Simulation summary

r2SCAN+rVV10 run on K5GaTi2O8 (potassium gallium titanium oxide) (P-1), without spin polarization finished: ΔEf = -2.37 eV per atom
r2SCAN+U run on NiFeF6 (nickel iron fluoride) (P21/c) finished: theoretical density = 3.98 g cm⁻³, decomposition energy (negative if stable) = 28 meV atom⁻¹
r²SCAN run on U2Mn3FeGe4 (uranium manganese iron germanide) (C2) finished: ΔEf = -0.36 eV per atom
PBE run on Hf2Ir2SnTe (hafnium iridium tin telluride) (I-42d) finished: ΔEf = -0.80 eV per atom